At the r²SCAN level, SrNi12B6 [R-3m] shows an interband ε2 (3 eV) of 9.8 and an interband ε2 (5 eV) of 6.9. According to r²SCAN, hexagonal Al5Sr4 [P63/mmc] has an interband ε2 (0.5 eV) of 48, an interband ε2 (0.75 eV) of 40, an interband ε2 (1 eV) of 30, an interband ε2 (1.25 eV) of 29, an interband ε2 (1.5 eV) of 21 and an interband ε2 (2 eV) of 20.